Simulation summary

Rh-on-Rh(111) thermal ALD (Rh(C5H4Et)(cod) → O3), doses: 10 Pa for 2 s then 100 Pa for 10 s, with 5 s purges, cod: 1,5-cyclooctadiene by a mean-field microkinetic model on RPBE//rev-vdW-DF2 (worse than guessing on published processes) (remark: this model missed its lab check; the model has no sink for the precursor's carbon, so any that stays limits growth; no growth of Rh; that may be false, as this functional puts deposition too far uphill) → net growth per cycle (GPC) of Rh at 400 °C -0.14 atoms/nm²
thermal RhSi ALD (first pulse: RhCl3, second pulse: SiH4, substrate: Si-terminated RhSi(011), prototype: MnP, axes: b < a < c), doses: 10 Pa for 2 s then 100 Pa for 10 s, with 5 s purges by a mean-field microkinetic model on r2SCAN+rVV10//rev-vdW-DF2 (worse than guessing on published processes) (remark: this model missed its lab check; growth from the precursor alone may be false; some by-products' volatility is assumed; saturation is unsure, as dense layers rebuild the surface; self-limited growth, off the film's composition) → net growth per cycle (GPC) of Rh at 100 °C 2.6 atoms/nm², net growth per cycle (GPC) of Si at 100 °C 0.22 atoms/nm²